{"formula": "HfO2 (Pca2₁) doped with Te at 12.5% of the cation sublattice", "case": "stress-free, one quasi-random Hf28Te4O64 cell, single domain, axis 1 the long one and 3 along the polarization as counted from fluorite", "xc": "r²SCAN+rVV10", "remark": "not checked against measurements", "second-order elastic constant C11 [GPa]": 370, "second-order elastic constant C22 [GPa]": 363, "second-order elastic constant C33 [GPa]": 367, "second-order elastic constant C23 [GPa]": 126, "second-order elastic constant C13 [GPa]": 117, "second-order elastic constant C12 [GPa]": 158}
{"formula": "Mg and Ta co-doped wurtzite AlN (4.17% and 2.08% of cation sites, respectively)", "case": "stress-free, one quasi-random Al45Mg2TaN48 cell, single domain", "xc": "DFT-HSE06", "remark": "not checked against measurements", "second-order elastic constant C11 [GPa]": 388, "second-order elastic constant C12 [GPa]": 139, "second-order elastic constant C13 [GPa]": 112, "second-order elastic constant C33 [GPa]": 350, "second-order elastic constant C44 [GPa]": 117}
{"formula": "Mg and Hf co-doped wurtzite AlN (8.33% and 8.33% of cation sites, respectively)", "case": "(0001) film at -2% biaxial strain, one quasi-random Al40Mg4Hf4N48 cell, single domain", "xc": "DFT-PBEsol", "remark": "not checked against measurements", "second-order elastic constant C11 [GPa]": 360, "second-order elastic constant C12 [GPa]": 161, "second-order elastic constant C13 [GPa]": 118, "second-order elastic constant C33 [GPa]": 332, "second-order elastic constant C44 [GPa]": 89}
{"formula": "wurtzite-structure ZnO with 8.33% of its cation sites occupied by Sr", "case": "stress-free, one quasi-random Zn44Sr4O48 cell, single domain", "xc": "DFT (LDA)", "remark": "not checked against measurements", "second-order elastic constant C11 [GPa]": 199, "second-order elastic constant C12 [GPa]": 128, "second-order elastic constant C13 [GPa]": 117, "second-order elastic constant C33 [GPa]": 205, "second-order elastic constant C44 [GPa]": 35}
{"formula": "wurtzite-structure GaN with 4.17% of its cation sites occupied by B", "case": "(0001) film at -3% biaxial strain, one quasi-random Ga46B2N48 cell, single domain", "xc": "r²SCAN+rVV10", "remark": "not checked against measurements", "second-order elastic constant C11 [GPa]": 429, "second-order elastic constant C12 [GPa]": 186, "second-order elastic constant C13 [GPa]": 115, "second-order elastic constant C33 [GPa]": 481, "second-order elastic constant C44 [GPa]": 94}
{"formula": "Zn and Ti co-doped wurtzite GaN (8.33% and 8.33% of cation sites, respectively)", "case": "(0001) film at -2% biaxial strain, one quasi-random Ga40Zn4Ti4N48 cell, single domain", "xc": "DFT-PBEsol", "remark": "not checked against measurements", "second-order elastic constant C11 [GPa]": 347, "second-order elastic constant C12 [GPa]": 158, "second-order elastic constant C13 [GPa]": 111, "second-order elastic constant C33 [GPa]": 380, "second-order elastic constant C44 [GPa]": 77}
{"formula": "wurtzite Al0.83Sc0.17N with compensating vacancies on 2.08% of the cation sites and compensating vacancies on 2.08% of the N sites", "case": "stress-free, one quasi-random Al39Sc8N47 cell, single domain", "xc": "DFT-PBEsol", "second-order elastic constant C11 [GPa]": 304, "second-order elastic constant C12 [GPa]": 137, "second-order elastic constant C13 [GPa]": 111, "second-order elastic constant C33 [GPa]": 223, "second-order elastic constant C44 [GPa]": 93}
{"formula": "polar orthorhombic (Pca21) ZrO2 with Sr on 3.12% of the cation sites and W on 3.12% of the cation sites", "case": "stress-free, one quasi-random Zr30SrWO64 cell, single domain, axis 1 the long one and 3 along the polarization as counted from fluorite", "xc": "DFT-HSE06", "remark": "not checked against measurements", "second-order elastic constant C11 [GPa]": 264, "second-order elastic constant C22 [GPa]": 373, "second-order elastic constant C33 [GPa]": 365, "second-order elastic constant C23 [GPa]": 118, "second-order elastic constant C13 [GPa]": 68, "second-order elastic constant C12 [GPa]": 99}